N12 gives full-Heusler TiMn₂Al a density of states within about 0.4 eV of the Fermi level of 0.865 states/eV per atom, a spin polarisation near the Fermi level of -72.57 % and a largest spin moment on one atom of 1.763 μB.
PBEsol gives a (010)-oriented S2 Se1 Te2 Zn5 surface (Cm, no. 8) (4.0 Å film) a computed smallest direct gap of 2.620 eV.
DD-r2SCANH gives a neutral bromine vacancy in Br1 F2 Ge1 Tl1 (P1̄, no. 2) (30-atom cell) (remark: doubtful) a computed widest gap near the Fermi level of 2.300 eV.
r2SCAN predicts that a rhodium-on-tantalum substitution in O5 Ta2 (Pmmn, no. 59) (25% Rh) has a lattice constant a of 3.860 Å, a lattice constant b of 12.82 Å, a lattice constant c of 3.825 Å, a mean distance from the doped site to its 6 nearest neighbours of 1.954 Å and a change in volume per atom of -2.133 %.
r2SCAN+SOC predicts that a magnesium-on-silver substitution in Ag1 Cu2 Sb1 Se4 (I4̄2m, no. 121) (1 in 4) has a density of states within about 0.4 eV of the Fermi level of 0.272 states/eV per atom.
SevenNet-l3i5+D3(BJ) (machine-learned potential) predicts that a (110)-oriented Be1 Mg1 Se2 surface (I4̄2d, no. 122) (8.0 Å film) has a surface energy of 0.7 J/m².
PBEsol predicts that a neutral iridium antisite on the molybdenum site (next to 3 Ir, 10 Mo and 1 Pt) in Al1 Ir2 Mo12 Pt1 (Pmm2, no. 25) (32-atom cell) has a density of states within about 0.4 eV of the Fermi level of 0.827 states/eV per atom.
HSE06 gives a neutral aluminum antisite on the nitrogen site (site 2 of 2) in Al1 N3 Zr4 (P6₃/mmc, no. 194) (48-atom cell) a density of states within about 0.4 eV of the Fermi level of 0.214 states/eV per atom.